DFT results

formula & space group & system & method & remark & result \\
\hline
tetragonal barium iron tantalate & P4/mmm, No. 123 & keeping the Ba$_2$ScTaO$_6$ lattice & revTPSS & - & electronic density of states near the Fermi level (within about 0.2 eV) 0.203 states/eV per atom; spin polarisation in the vicinity of the Fermi level -58.24 %; largest atomic spin magnetic moment 3.711 μ_B \\
trigonal TaMoSSe$_3$ & P3m1, No. 156 & - & r²SCAN+rVV10 & - & electronic density of states near the Fermi level (within about 0.2 eV) 0.418 states/eV per atom \\
trigonal TiSTe & P$\bar{3}$m1, No. 164 & - & r²SCAN+rVV10 & - & electronic density of states near the Fermi level (within about 0.2 eV) 0.375 states/eV per atom \\
rhombohedral Nb$_4$Se$_3$ & R$\bar{3}$m, No. 166 & - & rev-vdW-DF2 & - & electronic density of states near the Fermi level (within about 0.2 eV) 0.817 states/eV per atom \\
rhombohedral HfWCSi & R3m, No. 160 & biaxially strained by +1.6% in the (0001) plane & LDA & - & electronic density of states near the Fermi level (within about 0.2 eV) 0.226 states/eV per atom; Fermi-surface average of v$_F$ 3.393 10⁵ m/s \\
TaNbS4 & P-6m2 & +2.4% biaxial strain in the (0001) plane, other dimensions held & rVV10 & - & electronic density of states near the Fermi level (within about 0.2 eV) 0.938 states/eV per atom; elastic strain energy 16.68 meV atom⁻¹; ⟨σ$_∥$⟩ (tension positive) 5.230 GPa \\
FeCo2Pt & Pmm2 & - & AM05 & - & electronic density of states near the Fermi level (within about 0.2 eV) 0.914 states/eV per atom; spin polarisation in the vicinity of the Fermi level -55.00 %; largest atomic spin magnetic moment 2.729 μ_B \\
TaWAs2 & Pmm2 & -0.5% uniaxial strain along [001] & LDA & - & electronic density of states near the Fermi level (within about 0.2 eV) 0.394 states/eV per atom; Fermi-surface average of v$_F$ 4.669 10⁵ m/s \\
tetragonal Pt$_6$GaBi & P4/mmm, No. 123 & - & r2SCAN & - & electronic density of states near the Fermi level (within about 0.2 eV) 0.455 states/eV per atom \\
Sn5Si3 & P1 & - & revTPSS & - & electronic density of states near the Fermi level (within about 0.2 eV) 0.223 states/eV per atom \\
Fe3Co2Ni3 & P-4m2 & - & r2SCAN & - & electronic density of states near the Fermi level (within about 0.2 eV) 0.715 states/eV per atom; spin polarisation in the vicinity of the Fermi level -59.40 %; largest atomic spin magnetic moment 2.894 μ_B \\
orthorhombic Cu$_2$AuAg & Pmm2, No. 25 & - & rSCAN & - & electronic density of states near the Fermi level (within about 0.2 eV) 0.265 states/eV per atom \\
cubic MoRu$_2$Al & Fm$\bar{3}$m, No. 225 & under 9 GPa & r²SCAN+rVV10 & - & electronic density of states near the Fermi level (within about 0.2 eV) 0.832 states/eV per atom; Fermi-surface average of v$_F$ 2.688 10⁵ m/s \\
monoclinic AlWMo$_2$ & P2/m, No. 10 & +1.6% biaxial strain parallel to (100), zero out-of-plane strain & r2SCAN & - & electronic density of states near the Fermi level (within about 0.2 eV) 0.638 states/eV per atom; Fermi-surface average of v$_F$ 4.327 10⁵ m/s; elastic strain energy 13.15 meV atom⁻¹; ⟨σ$_∥$⟩ (tension positive) 8.491 GPa \\
MoZrS$_4$ & - & ultrathin sheet, keeping the HfZrS$_4$ lattice & revPBE & - & electronic density of states near the Fermi level (within about 0.2 eV) 0.449 states/eV per atom; spin polarisation in the vicinity of the Fermi level 84.35 %; largest atomic spin magnetic moment 1.488 μ_B \\
B2 cobalt monoaluminide & - & +2.25% [001] uniaxial strain, lateral dimensions fixed & WC & - & electronic density of states near the Fermi level (within about 0.2 eV) 0.431 states/eV per atom \\
Mg2Co3Ni3C2 & P4mm & - & LDA & - & electronic density of states near the Fermi level (within about 0.2 eV) 0.622 states/eV per atom; total energy with respect to the P$\bar{4}$m2-ordered phase -5.993 meV atom⁻¹ \\
NbW$_2$S$_5$Se & - & ultrathin sheet, +3% uniaxial strain along the shortest lattice vector, other dimensions fixed & GFN1-xTB (tight binding) & - & electronic density of states near the Fermi level (within about 0.2 eV) 0.600 states/eV per atom; elastic strain energy 6.897 meV atom⁻¹; in-plane uniaxial stress (+ tensile, − compressive) 2.449 N/m \\
CuO & P63mc & - & PBE & - & electronic density of states near the Fermi level (within about 0.2 eV) 1.119 states/eV per atom; Fermi-surface average of v$_F$ 2.386 10⁵ m/s \\
cubic VTiO$_3$ & Pm$\bar{3}$m, No. 221 & under 4 GPa & LDA & - & electronic density of states near the Fermi level (within about 0.2 eV) 0.769 states/eV per atom; spin polarisation in the vicinity of the Fermi level 98.05 %; largest atomic spin magnetic moment 3.070 μ_B \\
trigonal Sn$_2$CGe & P3m1, No. 156 & - & AM05 & - & electronic density of states near the Fermi level (within about 0.2 eV) 0.190 states/eV per atom; Fermi-surface average of v$_F$ 3.916 10⁵ m/s \\
simple cubic elemental antimony & - & - & r2SCAN & doubtful & electronic density of states near the Fermi level (within about 0.2 eV) 0.453 states/eV per atom \\
BaTiTe3 & P63/mmc & +2% biaxial strain in the (0001) plane, other dimensions held & PBE & - & electronic density of states near the Fermi level (within about 0.2 eV) 0.445 states/eV per atom; elastic strain energy 5.663 meV atom⁻¹; ⟨σ$_∥$⟩ (tension positive) 1.359 GPa \\
ThCoPb & P-62m & - & PBEsol & - & electronic density of states near the Fermi level (within about 0.2 eV) 0.358 states/eV per atom \\
IrMoO5 & Amm2 & -1.6% biaxial strain in the (001) plane & PBEsol & - & electronic density of states near the Fermi level (within about 0.2 eV) 0.259 states/eV per atom; elastic strain energy 13.20 meV atom⁻¹; ⟨σ$_∥$⟩ (tension positive) -10.09 GPa \\
hexagonal zirconium(III) nitride & P6$_3$/mmc, No. 194 & biaxially strained by -1% in the (0001) plane & WC & - & electronic density of states near the Fermi level (within about 0.2 eV) 0.283 states/eV per atom \\
orthorhombic ordered In$_{0.5}$Al$_{0.5}$P$_{0.5}$Sb$_{0.5}$ & Pmm2, No. 25 & under 2 GPa & PBE & - & electronic density of states near the Fermi level (within about 0.2 eV) 0.361 states/eV per atom; Fermi-surface average of v$_F$ 9.492 10⁵ m/s \\
wolfram & - & - & TPSS & - & electronic density of states near the Fermi level (within about 0.2 eV) 0.459 states/eV per atom; Fermi-surface average of v$_F$ 7.906 10⁵ m/s \\
cubic K$_2$InCoF$_6$ & Fm$\bar{3}$m, No. 225 & - & PW91 & - & electronic density of states near the Fermi level (within about 0.2 eV) 0.898 states/eV per atom; spin polarisation in the vicinity of the Fermi level -93.21 %; largest atomic spin magnetic moment 2.370 μ_B \\
theta-CuGa2 & P4/mmm & - & vdW-DF-cx & - & electronic density of states near the Fermi level (within about 0.2 eV) 0.266 states/eV per atom; Fermi-surface average of v$_F$ 10.82 10⁵ m/s \\
tetragonal InLiO & P4/mmm, No. 123 & - & WC & doubtful & electronic density of states near the Fermi level (within about 0.2 eV) 0.153 states/eV per atom \\
monoclinic ordered Zr$_{0.5}$Ti$_{0.5}$Se$_2$ & P2/m, No. 10 & biaxially strained by -1.5% in the (100) plane & PBE+D3(BJ) & doubtful & electronic density of states near the Fermi level (within about 0.2 eV) 0.238 states/eV per atom \\